Relaxed structures from a DFT study of an O vacancy in a stack of monoclinic HfO2(001) between Ti3AlC(001) electrodes

They can include metastable forms and reference structures, such as a clean host or a free molecule. Learned potentials proposed many of the starting structures, and made any amorphous part.

A periodic cell (Al24C16Hf60O119Ti56, net moment 3.1 μB), relaxed in HSE06:
275
Lattice="11.465 0 0 0.1213 11.555 0 -0.1703 -0.0264 27.0617" pbc="T T T"
Al 5.252 0.049 0.026
Ti 5.619 3.127 0.008
Al 8.393 8.828 0.032
Al 10.99 0.018 0.058
Ti 2.583 6.074 0.054
Al 8.275 3.106 0.232
Al 5.415 5.796 0.231
Al 2.534 8.806 0.192
Ti 1.062 1.577 1.833
Ti 6.864 10.22 1.817
Ti 3.892 1.573 1.859
Ti 1.099 4.42 1.884
Ti 9.715 7.314 1.945
C 2.448 0.12 1.986
C 8.198 0.107 2.035
Ti 6.739 1.517 2.009
Ti 9.656 1.54 2.045
Ti 3.91 4.404 2.039
Ti 6.896 7.374 1.991
C 5.418 8.768 2.01
Ti 9.705 10.196 1.984
Ti 4.037 10.251 2.009
C 5.365 2.997 2.08
C 11.097 2.991 2.055
Ti 9.726 4.481 2.126
C 2.525 5.88 2.102
C 8.269 5.888 2.094
Ti 1.058 7.277 2.058
Ti 3.988 7.309 2.133
C 11.156 8.775 2.054
Ti 1.125 10.233 2.077
Ti 6.814 4.456 2.229
Ti 8.107 0.015 4.099
Al 5.328 0.098 4.111
Al 11.063 0.124 4.091
Ti 2.529 0.215 4.073
Ti 5.255 2.895 4.148
Al 2.492 2.983 4.121
Al 8.246 2.971 4.149
Ti 11.219 3.046 4.139
Ti 11.068 8.691 4.137
Al 2.565 8.761 4.115
Al 8.283 8.768 4.127
Ti 5.527 8.856 4.104
Ti 2.433 5.761 4.164
Al 5.393 5.894 4.166
Al 11.127 5.877 4.175
Ti 8.336 5.984 4.214
Ti 1.129 10.211 6.05
Ti 9.664 1.52 6.14
C 2.465 0.1 6.155
C 8.202 0.091 6.174
C 5.383 2.973 6.212
C 11.089 2.987 6.223
Ti 6.828 4.419 6.168
Ti 3.983 7.323 6.154
C 5.427 8.767 6.176
C 11.149 8.759 6.245
Ti 9.703 10.173 6.173
Ti 4.052 10.255 6.199
Ti 6.724 1.468 6.26
Ti 1.095 1.592 6.267
Ti 3.906 4.39 6.253
Ti 9.727 4.478 6.278
C 2.532 5.879 6.255
Ti 1.059 7.276 6.285
Ti 6.883 7.354 6.301
Ti 3.915 1.535 6.37
C 8.252 5.884 6.361
Ti 9.692 7.333 6.428
Ti 6.874 10.201 6.354
Ti 1.089 4.422 6.452
Al 8.253 2.896 8.037
Al 2.557 8.871 8.022
Al 11.042 0.017 8.058
Al 5.382 5.827 8.121
Ti 2.27 -0.006 8.249
Ti 5.375 8.581 8.245
Al 5.307 0.066 8.335
Ti 8.29 0.155 8.268
Ti 11.104 2.742 8.348
Al 2.599 3.053 8.267
Ti 5.363 3.096 8.301
Al 11.088 5.858 8.258
Ti 2.635 6.119 8.398
Al 8.396 8.936 8.389
Ti 11.296 8.941 8.364
Ti 8.246 5.493 8.52
O 3.539 3.214 9.918
O 2.467 0.689 9.998
O 10.386 5.828 9.972
O 8.077 0.952 10.127
O 5.762 8.279 10.111
O 0.229 2.353 10.299
O 11.353 8.521 10.306
O 5.281 11.451 10.285
O 2.538 6.682 10.4
O 7.597 4.836 10.513
Hf 6.428 6.442 10.879
Hf 1.849 8.49 10.882
Hf 4.074 1.555 10.968
Hf 10.97 4.107 10.954
Hf 7.739 2.858 11.081
Hf 8.83 10.961 11.1
Hf 0.849 0.641 11.216
Hf 3.224 4.936 11.191
Hf 10.179 7.338 11.372
Hf 5.447 9.765 11.379
O 5.826 2.473 11.573
O 10.41 0.091 11.739
O 1.252 4.665 11.696
O 8.134 7.242 11.65
O 3.517 9.379 11.699
O 9.605 3.101 12.125
O 5.1 5.381 12.084
O 7.361 10.049 12.239
O 2.732 0.769 12.409
O 3.55 3.183 12.546
O 1.26 10.112 12.462
O 8.12 0.896 12.645
O 10.427 5.573 12.579
O 5.86 7.859 12.636
O 9.73 8.767 12.878
O 0.483 1.679 13.012
O 7.39 3.868 13.047
O 2.866 6.13 13.069
O 5.112 10.859 13.148
Hf 5.424 3.541 13.445
Hf 9.97 1.251 13.507
Hf 0.883 5.864 13.505
Hf 7.741 8.196 13.481
Hf 3.094 10.468 13.51
Hf 9.083 4.558 13.879
Hf 4.544 6.865 13.908
Hf 11.472 9.201 13.883
Hf 6.9 11.516 13.941
Hf 2.238 2.244 13.951
O 5.832 1.744 14.282
O 1.297 4.033 14.313
O 8.249 6.403 14.286
O 3.623 8.654 14.308
O 10.578 11.03 14.339
O 10.003 2.897 14.833
O 5.459 5.176 14.827
O 0.921 7.507 14.836
O 7.8 9.818 14.871
O 3.108 0.536 14.956
O 8.483 0.816 15.195
O 3.91 3.121 15.165
O 10.84 5.442 15.172
O 6.283 7.745 15.194
O 1.68 10.052 15.159
O 1.146 1.919 15.748
O 8.072 4.267 15.707
O 10.363 8.833 15.667
O 3.549 6.571 15.774
O 5.903 11.214 15.796
Hf 4.789 1.431 16.132
Hf 0.242 3.751 16.116
Hf 7.154 6.067 16.123
Hf 2.594 8.359 16.13
Hf 9.489 10.676 16.12
Hf 8.538 2.454 16.528
Hf 3.98 4.739 16.542
Hf 10.877 7.063 16.532
Hf 1.642 0.12 16.573
Hf 6.324 9.372 16.558
O 6.533 2.169 16.906
O 1.976 4.469 16.907
O 4.317 9.098 16.92
O 8.884 6.719 16.968
O 11.226 11.326 16.951
O 3.538 0.405 17.548
O 10.42 2.721 17.467
O 5.874 5.042 17.503
O 1.304 7.335 17.494
O 8.218 9.654 17.519
O 8.836 0.564 17.775
O 4.265 2.861 17.772
O 11.182 5.187 17.797
O 6.626 7.494 17.804
O 2.065 9.79 17.824
O 8.169 3.508 18.347
O 1.271 1.128 18.392
O 3.623 5.718 18.417
O 10.518 8.121 18.352
O 5.954 10.356 18.413
Hf 10.724 0.841 18.737
Hf 6.167 3.164 18.731
Hf 1.613 5.46 18.752
Hf 8.514 7.789 18.777
Hf 3.957 10.083 18.783
Hf 3.014 1.829 19.183
Hf 9.89 4.193 19.16
Hf 5.356 6.48 19.192
Hf 0.776 8.769 19.19
Hf 7.693 11.097 19.176
O 6.647 1.354 19.541
O 2.018 3.601 19.51
O 4.366 8.248 19.553
O 11.363 10.596 19.611
O 9.064 6.039 19.678
O 10.771 2.508 20.046
O 1.669 7.095 20.121
O 3.899 0.15 20.152
O 6.276 4.787 20.163
O 8.584 9.418 20.157
O 9.266 0.414 20.364
O 4.703 2.741 20.351
O 0.149 5.036 20.444
O 7.033 7.358 20.413
O 2.477 9.648 20.535
O 8.798 3.858 20.95
O 4.362 6.179 21.048
O 11.153 8.423 21.003
O 6.65 10.81 21.002
O 1.96 1.491 21.063
Hf 5.545 1.019 21.343
Hf 1.013 3.316 21.335
Hf 7.928 5.665 21.441
Hf 3.408 7.949 21.431
Hf 10.295 10.289 21.392
Hf 9.235 2.054 21.721
Hf 4.861 4.331 21.8
Hf 0.226 6.651 21.823
Hf 7.11 9.003 21.834
Hf 2.479 11.24 21.913
O 2.813 3.949 22.12
O 7.286 1.648 22.24
O 5.096 8.738 22.22
O 0.519 10.907 22.363
O 11.124 2.321 22.538
O 9.734 5.98 22.512
O 2.1 6.874 22.671
O 4.246 0.042 22.783
O 6.68 4.663 22.838
O 9.068 9.239 22.767
O 9.57 0.233 22.933
O 5.04 2.461 22.907
O 7.437 7.201 22.963
O 0.565 4.734 23.113
O 2.85 9.341 23.3
O 8.861 3.148 23.581
O 11.325 7.766 23.619
O 4.43 5.335 23.654
O 6.784 10.089 23.666
O 1.947 0.721 23.839
Hf 2.498 4.887 23.926
Hf -0.061 0.824 23.95
Hf 6.976 2.546 24.111
Hf 9.309 7.377 24.076
Hf 4.808 9.798 24.109
Hf 3.771 1.589 24.341
Hf 10.379 4.209 24.268
Hf 6.124 6.207 24.438
Hf 8.657 10.679 24.38
Hf 1.614 8.141 24.497
O 5.322 8.005 24.896
O 7.627 0.814 24.976
O 2.656 3.219 25.019
O 11.158 2.541 25.087
O 8.094 6.099 25.095
O 2.233 6.394 25.193
O 5.353 2.37 25.323
O 10.583 11.227 25.297
O 9.006 8.877 25.408
O 4.301 11.447 25.409
Al 10.857 5.794 26.942
Ti 5.164 8.511 26.931
Ti 2.511 11.451 26.944
Ti 7.894 0.376 27.005
Al 2.399 3.029 26.961
Ti 10.871 3.008 26.978
Ti 7.944 5.698 27.019
Ti 11.063 8.71 27.035

A periodic cell (Al24C16Hf60O119Ti56, net moment 3.2 μB), relaxed in HSE06:
275
Lattice="11.465 0 0 0.1213 11.555 0 -0.1703 -0.0264 27.0617" pbc="T T T"
Al 5.249 0.048 0.03
Ti 5.617 3.126 0.012
Al 8.39 8.828 0.036
Al 10.987 0.017 0.062
Ti 2.581 6.073 0.058
Al 8.273 3.105 0.235
Al 5.413 5.795 0.235
Al 2.532 8.805 0.196
Ti 1.059 1.576 1.838
Ti 6.862 10.219 1.821
Ti 3.89 1.572 1.862
Ti 1.097 4.418 1.887
Ti 9.712 7.314 1.948
C 2.446 0.119 1.99
C 8.195 0.106 2.039
Ti 6.737 1.515 2.012
Ti 9.653 1.54 2.049
Ti 3.908 4.404 2.042
Ti 6.893 7.373 1.995
C 5.416 8.767 2.014
Ti 9.703 10.195 1.989
Ti 4.035 10.25 2.013
C 5.363 2.996 2.083
C 11.094 2.99 2.058
Ti 9.725 4.48 2.129
C 2.523 5.879 2.105
C 8.266 5.887 2.098
Ti 1.055 7.276 2.061
Ti 3.985 7.308 2.137
C 11.153 8.773 2.059
Ti 1.123 10.231 2.082
Ti 6.811 4.455 2.233
Ti 8.104 0.015 4.102
Al 5.325 0.097 4.114
Al 11.06 0.123 4.095
Ti 2.526 0.214 4.077
Al 2.489 2.982 4.124
Ti 11.216 3.046 4.143
Ti 11.066 8.688 4.141
Al 2.562 8.76 4.119
Al 8.281 8.766 4.13
Ti 5.524 8.855 4.108
Ti 5.253 2.894 4.151
Al 8.244 2.97 4.153
Ti 2.429 5.761 4.167
Al 5.39 5.894 4.169
Al 11.124 5.876 4.178
Ti 8.335 5.982 4.218
Ti 9.661 1.52 6.144
Ti 1.126 10.209 6.054
C 2.462 0.099 6.159
C 8.199 0.09 6.178
C 5.38 2.973 6.215
C 11.087 2.986 6.226
Ti 6.826 4.418 6.17
Ti 3.979 7.323 6.157
C 5.424 8.766 6.179
C 11.146 8.758 6.249
Ti 9.702 10.173 6.175
Ti 4.051 10.255 6.203
Ti 6.72 1.466 6.263
Ti 1.091 1.59 6.269
Ti 3.903 4.39 6.256
Ti 9.724 4.477 6.284
C 2.529 5.879 6.259
Ti 1.055 7.274 6.29
Ti 6.878 7.351 6.303
Ti 3.911 1.535 6.373
C 8.249 5.883 6.365
Ti 9.688 7.332 6.435
Ti 6.872 10.198 6.356
Ti 1.087 4.421 6.455
Al 8.249 2.893 8.041
Al 2.554 8.871 8.025
Al 11.04 0.017 8.062
Al 5.378 5.826 8.124
Ti 5.374 8.581 8.248
Ti 2.267 -0.006 8.252
Al 5.306 0.066 8.338
Ti 8.288 0.152 8.271
Al 2.596 3.053 8.271
Ti 5.358 3.092 8.303
Al 11.086 5.855 8.262
Ti 11.101 2.741 8.352
Ti 2.63 6.117 8.402
Al 8.392 8.935 8.393
Ti 11.295 8.942 8.369
Ti 8.236 5.489 8.523
O 3.541 3.214 9.919
O 2.465 0.691 10.001
O 10.393 5.828 9.978
O 8.076 0.957 10.129
O 5.758 8.279 10.114
O 0.227 2.352 10.302
O 11.35 8.525 10.312
O 5.281 11.449 10.289
O 2.543 6.683 10.404
O 7.597 4.838 10.515
Hf 6.426 6.443 10.882
Hf 1.846 8.49 10.888
Hf 4.075 1.555 10.97
Hf 10.972 4.106 10.958
Hf 7.739 2.86 11.085
Hf 8.829 10.964 11.099
Hf 0.848 0.64 11.218
Hf 3.225 4.935 11.194
Hf 10.177 7.337 11.374
Hf 5.448 9.765 11.384
O 5.826 2.475 11.574
O 10.409 0.089 11.742
O 1.254 4.663 11.7
O 8.132 7.243 11.653
O 3.517 9.378 11.702
O 9.605 3.103 12.13
O 5.1 5.381 12.087
O 7.363 10.049 12.242
O 2.732 0.768 12.412
O 3.55 3.182 12.549
O 1.26 10.111 12.466
O 8.119 0.898 12.648
O 10.428 5.574 12.583
O 5.859 7.859 12.64
O 9.73 8.757 12.89
O 0.482 1.678 13.015
O 7.39 3.869 13.05
O 2.867 6.13 13.073
O 5.113 10.859 13.152
Hf 5.424 3.541 13.448
Hf 9.97 1.249 13.51
Hf 0.884 5.863 13.508
Hf 7.741 8.195 13.485
Hf 3.093 10.467 13.513
Hf 9.084 4.557 13.883
Hf 4.544 6.864 13.911
Hf 11.471 9.2 13.887
Hf 6.901 11.516 13.945
Hf 2.238 2.243 13.953
O 5.832 1.743 14.284
O 1.297 4.033 14.317
O 8.247 6.401 14.29
O 3.622 8.653 14.311
O 10.578 11.029 14.342
O 10.003 2.895 14.837
O 5.458 5.175 14.831
O 0.92 7.506 14.839
O 7.8 9.817 14.875
O 3.108 0.536 14.959
O 8.483 0.815 15.198
O 3.909 3.12 15.169
O 10.839 5.441 15.177
O 6.283 7.744 15.198
O 1.681 10.052 15.162
O 8.072 4.266 15.71
O 10.365 8.833 15.675
O 1.146 1.918 15.751
O 3.548 6.57 15.778
O 5.904 11.213 15.799
Hf 4.789 1.43 16.135
Hf 0.242 3.751 16.119
Hf 7.153 6.066 16.127
Hf 2.594 8.359 16.134
Hf 9.489 10.675 16.124
Hf 8.537 2.453 16.532
Hf 3.979 4.738 16.545
Hf 10.877 7.062 16.535
Hf 1.642 0.12 16.576
Hf 6.323 9.372 16.562
O 6.532 2.168 16.91
O 1.976 4.468 16.91
O 4.316 9.097 16.923
O 8.883 6.719 16.971
O 11.226 11.326 16.955
O 10.419 2.72 17.47
O 5.874 5.041 17.506
O 1.304 7.334 17.497
O 8.217 9.653 17.523
O 3.538 0.405 17.551
O 8.835 0.563 17.779
O 4.265 2.86 17.775
O 11.182 5.186 17.801
O 6.626 7.493 17.808
O 2.065 9.789 17.828
O 1.271 1.128 18.396
O 8.169 3.507 18.35
O 3.623 5.717 18.42
O 10.518 8.119 18.357
O 5.954 10.355 18.417
Hf 10.723 0.841 18.741
Hf 6.167 3.163 18.734
Hf 1.613 5.459 18.756
Hf 8.513 7.788 18.781
Hf 3.956 10.082 18.787
Hf 3.013 1.828 19.186
Hf 9.89 4.192 19.163
Hf 5.355 6.479 19.195
Hf 0.775 8.768 19.193
Hf 7.692 11.096 19.18
O 6.646 1.354 19.545
O 2.018 3.6 19.514
O 4.365 8.247 19.556
O 11.362 10.595 19.614
O 9.062 6.038 19.681
O 10.77 2.507 20.05
O 1.669 7.094 20.124
O 3.898 0.149 20.155
O 6.275 4.786 20.166
O 8.583 9.417 20.16
O 9.265 0.413 20.368
O 4.703 2.74 20.354
O 0.149 5.035 20.448
O 7.033 7.357 20.416
O 2.476 9.647 20.538
O 8.797 3.857 20.953
O 11.153 8.422 21.007
O 6.649 10.809 21.006
O 1.959 1.49 21.066
O 4.362 6.177 21.052
Hf 5.544 1.018 21.346
Hf 1.012 3.315 21.338
Hf 7.927 5.664 21.445
Hf 3.407 7.948 21.434
Hf 10.294 10.288 21.395
Hf 9.234 2.053 21.725
Hf 4.86 4.33 21.804
Hf 0.225 6.65 21.827
Hf 7.109 9.002 21.838
Hf 2.479 11.239 21.916
O 2.812 3.948 22.124
O 7.285 1.647 22.244
O 5.095 8.738 22.223
O 0.519 10.906 22.366
O 11.123 2.32 22.542
O 9.733 5.981 22.515
O 2.099 6.874 22.674
O 4.246 0.041 22.786
O 6.679 4.662 22.841
O 9.067 9.238 22.771
O 9.569 0.232 22.937
O 5.039 2.46 22.91
O 7.437 7.2 22.967
O 0.565 4.733 23.117
O 2.849 9.34 23.304
O 8.86 3.147 23.584
O 11.324 7.766 23.623
O 4.429 5.335 23.658
O 6.783 10.088 23.67
O 1.946 0.72 23.841
Hf 2.497 4.887 23.93
Hf -0.062 0.822 23.954
Hf 6.975 2.545 24.115
Hf 9.308 7.375 24.081
Hf 4.807 9.798 24.113
Hf 3.77 1.588 24.345
Hf 10.378 4.206 24.273
Hf 6.123 6.206 24.442
Hf 8.655 10.678 24.383
Hf 1.613 8.141 24.501
O 5.322 8.004 24.899
O 7.626 0.813 24.98
O 2.654 3.218 25.022
O 11.157 2.538 25.091
O 8.092 6.099 25.099
O 2.232 6.394 25.196
O 5.352 2.37 25.327
O 10.582 11.224 25.301
O 9.003 8.876 25.411
O 4.3 11.446 25.412
Al 10.854 5.793 26.945
Ti 5.161 8.511 26.935
Ti 2.508 11.451 26.948
Ti 7.892 0.375 27.009
Al 2.396 3.027 26.965
Ti 10.87 3.006 26.982
Ti 7.941 5.697 27.023
Ti 11.061 8.71 27.038
